Simulation summary

formula & space group & functional & K0 [GPa] \\
\hline
Mo11Ta12CuO48 & P1 & r²SCAN+U & 212 \\
Al13Zr5Ge2 & I4/m & DFT-r2SCAN & 111 \\
AlHgCuTe3 & C222_1 & r²SCAN+rVV10 & 53 \\
GaBa4KAs2Te3 & P2_1/c & r²SCAN+rVV10 & 29 \\
Y2FeTiO6 & P21/c & DFT-r2SCAN & 188 \\
Ni3Pd & P4/nmm & DFT-r2SCAN & 205 \\
Zr3O3N2 & Cmcm & DFT-r2SCAN & 184 \\
Al2Ga2Ir3Co & Pn-3m & DFT-r2SCAN & 229 \\
CaLa6ThC10 & P2/m & DFT-PBEsol & 83 \\
YTeCl & Pnma & DFT-r2SCAN & 39 \\
NiMgLi2 & F-43m & DFT-r2SCAN & 45 \\
TmAu2Cd & Fm-3m & DFT-r2SCAN & 106 \\